PBE+D3(BJ)-ATM run on Pt2SnTe6 in P-3m1, trigonal finished: density of states within about 0.2 eV of the Fermi level = 0.482 states/eV per atom
DFT (PBEsol) run on HfWN2 in P-6m2, hexagonal, +4.5% biaxial strain in the (0001) plane, other dimensions held finished: density of states within about 0.2 eV of the Fermi level = 0.396 states/eV per atom, mean Fermi velocity = 2.977 10⁵ m/s, energy relative to the unstrained cell = 92.76 meV/atom, mean in-plane stress, positive in tension = 28.07 GPa